Computed values

The (110) facet of rutile SnO₂ (P4₂/mnm) (O-terminated, with Sn₂O₂ beneath) was studied in r2SCAN, where its filled surface states above valence top equals 0.56 eV and its tensile surface stress averaged over directions equals 1.0 N/m. A neutral Ag vacancy in Ag3PSe4 (Pmn21) (site 4b at 0.2 0.28 0.38, Ag-rich) was studied in r2SCAN, where its formation energy equals 0.47 eV. P vacancy in RuP3 (P-1) (site 2i at 0.16 0.78 0.34) was studied in r2SCAN with HSE06 band edges (remark: further charges may be stable), where its emission width at 300 K (hole capture at charge 0) equals 0.20 eV. Within HSE06, vacancy-mediated F diffusion on the N sublattice in zinc-blende BN (q = +3) (remark: The guest and the vacancy have formal charges of one sign, so they may repel, and be kept together only by the definition) is found to have a migration barrier (in all three dimensions) of 6.06 eV and a top of the highest hop in which the guest moves of 4.44 eV. Interstitial C (Cᵢ) diffusion in rhombohedral LiTaO₃ (q = -2) was studied in HSE06 (remark: The lowest form's or the saddle's largest moves, in the smaller cell and then in HSE06, add up to over 0.8 Å, so HSE06's value is less sure), where its migration barrier (in all three dimensions) equals 1.12 eV. The (210) surface of Sr2Ca2SbAsO (I4mm) (ending in Sr2Ca2SbAsO over Sr2Ca2SbAsO, from the bulk band edges) was studied in HSE06, where its electron affinity equals 2.03 eV. Within r2SCAN+rVV10 with HSE06 band edges, Sm replacing Sc in orthorhombic scandium telluride Sc₂Te₃ (Fddd) (at (0.12, 0.12, 0.37), Wyckoff 16g, synthesis conditions most conducive to this defect) is found to have a formation energy with Fermi level at valence band top (charge 0) of 0.31 eV. orthorhombic strontium tin oxide SrSn₂O₃ (Pcca) was studied in r2SCAN+rVV10, where its layer ionisation energy equals 5.84 eV, its layer electron affinity equals 2.89 eV, its layer thickness between outermost nuclei equals 5.55 Å, its layer strain when freed equals 0.0 %, its layer spacing in the crystal equals 9.64 Å and its shortest contact between layers equals 4.30 Å. Within r2SCAN with HSE06 band edges, a Tb antisite on the Sn site in hexagonal terbium copper tin sulfide Tb₃CuSnS₇ (P6₃) (remark: further charges may be stable) is found to have a unpaired electrons outside 4f shells (charge 0) of 1 and a unpaired electrons outside 4f shells (charge -1) of 0.00. Within r2SCAN, the (100) surface of NH4BePO4 (Pna21) (ending in half a plane of H over half a plane of N2H4O2, half a plane of H and Be) is found to have an outer atoms move out from slab middle (H) of -0.18 Å. Within r2SCAN, the (110) facet of tetragonal silver mercury gallium sulfide AgHg₂GaS₄ (I4̄2m) (AgGaS₂-terminated, with S beneath, from the bulk band edges) is found to have an electron affinity of 5.31 eV. Interstitial H in Cu2ZnSiS4 (Pmn21) (in the growth that favours it most) was studied in r2SCAN with HSE06 band edges, where its formation energy with Fermi level at valence band top (charge +1) equals 1.02 eV and its formation energy with Fermi level at valence band top (charge -1) equals 3.27 eV. Within r2SCAN, the (101̄) facet of monoclinic Ca₄SiN₄ (P2₁/c) (Ca-terminated, with Ca and 2 N beneath) is found to have a surface energy of 1.38 J/m². The (001) facet of orthorhombic palladium boride Pd₃B (Pnma) (B-terminated, with Pd beneath) was studied in r2SCAN, where its tensile surface stress averaged over directions equals 0.5 N/m. Within r2SCAN, orthorhombic BaAg₅In intermetallic (Pnma) is found to have a volume of 22.2 Å³ per atom. The (111̄) facet of monoclinic Ba₃Er₂Cu₂PtO₁₀ (C2/m) (O-terminated, with BaCu beneath, from the bulk band edges) was studied in r2SCAN (remark: 4f levels left out), where its electron affinity equals 2.68 eV. Substitutional F in t-Se (in the growth environment that most promotes this defect) was studied in r2SCAN+rVV10 with HSE06 band edges, where its formation energy with Fermi level in mid gap equals 1.10 eV. The Al–Rh exchange defect in trigonal actinium aluminum rhodium oxide Ac₃Al₂RhO₉ (P3̄m1) (charge: 0) was studied in r2SCAN, where its energy to exchange two nearby atoms equals 0.39 eV. Within r2SCAN, the (111) facet of cubic yttrium scandium oxide Y₃ScO₆ (Ia3̄) (terminated by 3 O, with 3 O and 3 O beneath, from the bulk band edges) is found to have an electron affinity of 1.85 eV. The (101̄0) facet of hexagonal nickel germanide Ni₂Ge (P6₃/mmc) (terminated by half a layer of Ni, with NiGe beneath) was studied in r2SCAN, where its surface energy equals 1.73 J/m². Si at infinite dilution in tetragonal Hf₂Ag intermetallic (I4/mmm) was studied in r2SCAN (remark: it replaces Ag), where its heat of solution at saturation equals 1.48 eV and its change of volume equals -2.9 Å³ per solute atom. Within HSE06, the O vacancy paired with P replacing Si in zircon-type ZrSiO₄ is found to have a binding energy (positive if they attract) (P_Si(+1) + v_O(+2) → P_Si–v_O(+3)) of -0.81 eV, a binding energy (positive if they attract) (P_Si(+1) + v_O(0) → P_Si–v_O(+1)) of 1.03 eV, a binding energy (positive if they attract) (P_Si(+1) + v_O(-1) → P_Si–v_O(0)) of 1.51 eV, a binding energy (positive if they attract) (P_Si(-1) + v_O(0) → P_Si–v_O(-1)) of 1.21 eV and a binding energy (positive if they attract) (P_Si(-1) + v_O(-2) → P_Si–v_O(-3)) of 1.74 eV. Within r2SCAN, the (0001) facet of rhombohedral Ca₄Ag₃Bi intermetallic (R3̄m) (Ag-terminated, with Ca beneath) is found to have a work function of 3.26 eV. Within r2SCAN, the neutral K vacancy in orthorhombic potassium gallium hydride KGaH₂ (Cmcm) (K-rich regime) is found to have a formation energy of 1.92 eV. Within r2SCAN, the (0001) surface of LiRhF6 (R-3) (ending in half a plane of Li over 3 F) is found to have an outer atoms move out from slab middle (Li) of -2.12 Å. Within r2SCAN, the (0001) facet of rhombohedral LaZnAsO (R3̄m) (Zn-terminated, with As beneath) is found to have a surface energy of 0.51 J/m². The (101) facet of α″-Fe₈N (terminated by half a layer of N, with 3 Fe beneath) was studied in r2SCAN, where its surface energy equals 2.41 J/m². Nb replacing Zr paired with C replacing O in m-ZrO₂ was studied in HSE06, where its transition level above valence band (+3/-1) equals 2.72 eV, its transition level below conduction band (+3/-1) equals 2.49 eV, its transition level above valence band (-1/-2) equals 4.80 eV and its transition level below conduction band (-1/-2) equals 0.41 eV. The (100) facet of monoclinic C₁₄H₁₄MnN₁₀ (P2₁/c) (N-terminated, with N, N (out of HN) and Mn beneath, from the bulk band edges) was studied in HSE06, where its electron affinity equals 5.01 eV. Li replacing Zn in tetragonal barium lanthanum zinc sulfide BaLa₂ZnS₅ (I4/mcm) was studied in r2SCAN with HSE06 band edges, where its transition level above valence band (+1/0) equals 0.20 eV, its transition level below conduction band (+1/0) equals 2.13 eV, its transition level above valence band (0/-1) equals 0.20 eV and its transition level below conduction band (0/-1) equals 2.13 eV. Within r2SCAN+rVV10 with HSE06 band edges, Cl replacing O in MoO₃-II (position 2e, fractional coordinates 0.23, 0.25, 0.45, with the crystal's decomposition phases as atomic reservoirs) (remark: further charges may be stable) is found to have a formation energy with Fermi level at valence band top (charge +1) of -0.32 eV and a formation energy with Fermi level at valence band top (charge 0) of 1.83 eV. Within r2SCAN with HSE06 band edges, the Zn vacancy in tetragonal zinc arsenide ZnAs₂ (P4₃2₁2) (in the growth environment that most promotes this defect) (remark: further charges may be stable) is found to have a formation energy with Fermi level in mid gap of 1.43 eV.